Q: What does r²SCAN+SOC give for an Ag_Au center (next to 6 Bi and 2 Cu) in trigonal Au2Cu4Sn3Bi3 [P3m1, trigonal] (1 out of 6) (remark: doubtful: it includes the strain energy of another functional's geometry)?
A: The substitution energy is 0.26 eV.